Calculated properties

Within Boltzmann transport at a constant relaxation time (r²SCAN's bands fitted to HSE06's, with spin-orbit coupling), FeSi-type RuSi [#198] is found to have a S (n-type, 10²¹ cm⁻³, 600 K, constant τ) of -235 uV/K, a m*_cond (p = 10²¹ cm⁻³, T = 600 K) of 1.60 m₀, a Seebeck coefficient at 600 K and a hole concentration of 10²¹ cm⁻³ in the constant relaxation time approximation of 153.2 uV/K, a peak σS² along the most favorable axis relative to σS² along the least favorable axis at equal n-type doping (600 K) of 1.0, a p-type PF_best/PF_worst at 600 K and the optimal doping for the best axis of 1.0 and a complexity factor N_v*K* for n-type doping of 10²¹ carriers/cm³ at 600 K of 6.9.